First-principles data

| Compound | System | Theory | Remark | Calculated electronic gap of the cell at k = 0 before the gas molecule enters [eV] | Calculated Γ-point band gap of the supercell in the pre-reaction complex [eV] | Calculated electronic gap of the cell at k = 0 in the transition state (TS) [eV] | Calculated Γ-point electronic gap of the cell in the reaction's final state [eV] |
|---|---|---|---|---|---|---|---|
| OSG network (SiCOH) of composition Si27C18O45H54 with 1.5 silicon atoms per CH3 group | reaction Si-CH3 + H2S → Si-SH + CH4 of one molecule with one Si-CH3 bond, one representative site, d(Si–C) = 1.83 Å, attacked Si bound to 3 O + 1 C, leaving C to 3 H + 1 Si, ∠Si–C–X = 109°, 110°, 113° | PBE0-D3(BJ) on r²SCAN+rVV10 geometries | the glass is a bond-switching model | 7.88 | 6.51 | 6.06 | 7.01 |